Calculations on anti-Ruddlesden–Popper Ca4Bi2O with r2SCAN yield a theoretical minimum direct band gap of 1.490 eV.
Calculations on GeRuSi in F-43m, No. 216 with SevenNet-l3i5 (machine-learned potential) yield an elastic stiffness coefficient c11 of 137.6 GPa, an elastic stiffness coefficient c12 of 166.0 GPa and an elastic stiffness coefficient c44 of -36.14 GPa.
Calculations on IrFeCTe in Pmn21, No. 31 with revPBE yield a net spin moment of 0.0 Bohr magnetons per atom.
With PBEsol, we obtain for tetragonal tungsten silicide (-1.2% axial strain in the [110] direction) an electronic density of states near the Fermi level (within about 0.2 eV) of 0.086 states/eV per atom, an energy difference ΔE with respect to the unstrained lattice of 2.936 meV atom⁻¹ and a σ_uniaxial (tensile > 0) of -5.897 GPa.